Simulation summary

BaSrNb4O12 (P2/m) by PBEsol (remark: doubtful: the cell and its end members may not have kept one structure) -> ΔE_mix vs. Pbam BaNb₂O₆ and Pbam SrNb₂O₆ 3.588 meV per atom